First-principles data

## β-SiC, P_i, charge +1, no free-carrier scattering
r2SCAN + T-matrix and Boltzmann transport results
remark: this method missed its lab check on dopants that give free carriers; the defect's scattering is probably a little low; may not be converged in the phonon mesh
threshold defect concentration (lowering the lattice thermal conductivity at 300 K by 10%): 2.1e+18 cm⁻³
threshold defect concentration (lowering the lattice thermal conductivity at 300 K by 50%): 4e+19 cm⁻³